| crystal | system | method | remark | result |
|---|---|---|---|---|
| Ir(111), with a quarter layer of O in fcc hollows (2×2) | Mo atom (bonded to 5 Cl, and to O of the surface) of intact adsorbed MoCl5, coverage 0.98 per nm² | RPBE ΔSCF on r2SCAN+rVV10 geometries | not checked against measurements; may be in another magnetic state; at best metastable, as a reacted form is lower; a bond of the surface opens; less sure for a transition metal in a compound | vacuum-referenced Mo 3d5/2 binding-energy shift from Mo bonded to 6 C in gas-phase molybdenum hexacarbonyl (using the adsorbate-free surface's work function) 0.17 eV |
| bare Si(100), with buckled dimers (p(2×2)) | Mo atom (in ClMoO2; bonded to 2 O and Cl, and to Si of the surface) of reacted MoO2Cl2 (split into ClMoO2 (on Si) and Cl (on Si)), coverage 0.85 per nm² | HSE06 ΔSCF on r2SCAN+rVV10 geometries | not checked against measurements; other products may be lower; less sure, as electrons probably drifted into a level that the hole pulls down; about the mean of a spin-split line; less sure for a transition metal in a compound | Mo 3d5/2 core-level shift (CLS) referenced to Mo with 2 O and 2 Cl neighbors in the free MoO2Cl2 molecule -5.28 eV |
| bare Si0.5Ge0.5(100), with buckled dimers (p(2×2)) | Mo atom (in C5MoO5; bonded to 5 C, and to Si and Ge of the surface) of reacted Mo(CO)6 (split into C5MoO5 (on Ge and Si) and CO (on Si)), coverage 0.82 per nm² | PBEsol ΔSCF on r2SCAN+rVV10 geometries | not checked against measurements; one random arrangement of the alloy; other products may be lower; less sure for a transition metal in a compound | Mo 3d5/2 XPS binding-energy shift relative to Mo bonded to 6 C in gas-phase molybdenum hexacarbonyl -1.73 eV |